DFT results

DFT-HSE06 predicts that Au_Si in β-carborundum (overall spin moment 1 μB when the defect charge is +2, 2 μB when it is +1) (remark: such values missed their lab check) has an emission linewidth at 0 K for electron capture by the +2 charge state of 0.29 eV.
DFT-HSE06 predicts that a vacancy of O next to a vacancy of O in monoclinic HfO2 (P21/c) (on the O site with 4 Hf neighbours at a mean 2.20 Å and the O site with 4 Hf neighbours at a mean 2.20 Å, net spin 0 μB at charge -2 and 1 μB at charge -3) (remark: the spin is unsure; the host also self-traps holes; such values missed their lab check) has an emission FWHM at 0 K for hole capture in charge state -3 of 0.42 eV.